Computed values

alpha-Al$_{2}$O$_{3}$ [R-3c], O self-interstitial (O$_\text{i}$), charge -1, spin 1/2, about C2 symmetry, nucleus: Al with 7 O at 1.85 to 2.14 Å, 1.85 Å from the atom with the most spin, mean of 2 alike | DD-PBE0 on HSE06 geometries (remark: this charge is never the stable one; the isotropic part lacks core polarization) | a$_{iso}$(²⁷Al): -35.9 MHz | b(²⁷Al) = (A$_{∥}$ − A$_{iso}$)/2: 0.87 MHz